{"formula": "tetragonal VMoN", "sg": "P4/nmm", "xc": "DFT-HSE06", "volume [Å³ per atom]": 10.8}
{"formula": "rhombohedral Y2AsTe", "sg": "R3m", "xc": "DFT-r2SCAN", "formation energy [eV per atom]": -1.73}
{"formula": "K4SSe", "sg": "C2/m", "xc": "rVV10", "remark": "without LO-TO splitting", "highest zone-center phonon frequency [cm⁻¹]": 198}
{"formula": "trigonal TiZrV2N4", "sg": "P3m1", "case": "constrained to the TiNbV2N4 lattice", "xc": "DFT-r2SCAN", "mean distance to the nearest neighbour [Å]": 1.969, "mean distance from the Zr site to its 5 nearest neighbours [Å]": 2.081}
{"formula": "orthorhombic TaPd2", "sg": "Immm", "case": "under uniaxial strain of -1.5% in the [001] direction", "xc": "rVV10", "density of states within about 0.2 eV of the Fermi level [states/eV per atom]": 0.621, "mean Fermi velocity [10⁵ m/s]": 4.987, "energy relative to the unstrained cell [meV/atom]": 2.595, "uniaxial stress, positive in tension [GPa]": -3.555}
{"formula": "tetragonal MgCdZn2O4", "sg": "I-4m2", "xc": "DFT-PBEsol", "formation energy [eV per atom]": -1.58}
{"formula": "orthorhombic ZrAsSe", "sg": "Immm", "xc": "DFT-r2SCAN", "density [g/cm³]": 6.568, "mean distance to the nearest neighbour [Å]": 2.656, "lattice constant a [Å]": 3.686, "lattice constant b [Å]": 5.232, "lattice constant c [Å]": 12.86, "mean distance from the As site to its 6 nearest neighbours [Å]": 2.775}
{"formula": "tetragonal Cd8SeTe7", "sg": "P-4m2", "xc": "DFT-PBEsol", "remark": "without LO-TO splitting", "highest zone-center phonon frequency [cm⁻¹]": 169}
{"formula": "tetragonal CuZn2GaTe4", "sg": "I-42m", "case": "biaxially strained by +1.6% in the (100) plane", "xc": "DFT-HSE06", "remark": "without LO-TO splitting", "highest zone-center phonon frequency [cm⁻¹]": 200}
{"formula": "trigonal Al3N2P", "sg": "P31m", "xc": "PET-OMat-S (machine-learned potential)", "volume [Å³ per atom]": 13.5}
{"formula": "Mg2LiCuV2O8", "sg": "Amm2", "xc": "DFT-r2SCAN", "mean distance from Li to its 4 nearest neighbours [Å]": 2.008}
{"formula": "KTe", "sg": "Pbam", "xc": "DD-PBE0", "calculated band gap [eV]": 1.66}